Q: What does r²SCAN+SOC give for FeNi14Rh (Amm2)?
A: The anisotropy constant K is 0.27 MJ/m³, the magnetic anisotropy energy (MAE) is 0.020 meV per magnetic atom, the magnetic anisotropy field HK is 0.71 T, the magnetic hardness parameter √(K/(μ₀M_s²)) is 0.61 and the upper limit of the energy product is 183 kJ/m³.

Task: estimate the r²SCAN+SOC result for n-type conduction in monoclinic BaCaGaF7 (No. 13).
Answer: (PF/τ)_max (300 K) 3.2 ×10¹⁰ W/(m K² s), (PF/τ)_max (600 K) 8.5 ×10¹⁰ W/(m K² s) and (PF/τ)_max (900 K) 15 ×10¹⁰ W/(m K² s)

Q: What does r²SCAN+SOC give for orthorhombic NiRu (No. 59)?
A: The anisotropy constant K is 0.055 MJ/m³ and the magnetic anisotropy energy (MAE) is 0.0083 meV per magnetic atom.

Q: What does r2SCAN give for orthorhombic Ba3AlO4 (No. 62)?
A: The formation energy per atom is -2.89 eV atom⁻¹.